- Pb7S2Se2Te3 (space group C2/m): PET-OMAD-S (machine-learned potential) energy of formation -0.45 eV/atom
- TaNb₂Hg₆In₃ (space group Cmmm), keeping the TaNb₂Au₆In₃ lattice: r2SCAN lowest optical phonon at the zone centre (negative if imaginary) 59.93 cm⁻¹
- MnPdCuGe₂ (space group I4̄m2): N12 volume 14.9 Å³/atom
- La₂NiN₂ (space group I4/mmm): LDA lowest optical phonon at the zone centre (negative if imaginary) 113.1 cm⁻¹
- Ta3Ti2W (space group Cmmm): r2SCAN density 13.14 g/cm³, mean distance to the nearest neighbour 2.771 Å, lattice constant a 4.599 Å, lattice constant b 13.98 Å, lattice constant c 3.232 Å, mean distance from the Ti site to its 8 nearest neighbours 2.856 Å
- CsRbBr2 (space group P4/mmm), on the lattice of CsRbCl2: SCAN+rVV10 calculated band gap 5.33 eV
- Zr₄AgGa (space group I422), -2.4% axial strain along [100] at fixed cross-section: HISS calculated band gap 0.00 eV
- ordered In₀.₃₇₅Ga₀.₆₂₅P₀.₂₅As₀.₇₅ (space group R3m), +1.6% biaxial strain in (0001), no Poisson relaxation: r2SCAN mean distance to the nearest neighbour 2.489 Å, shortest distance from In to its first shell of neighbours 2.569 Å, longest distance from In to its first shell of neighbours 2.654 Å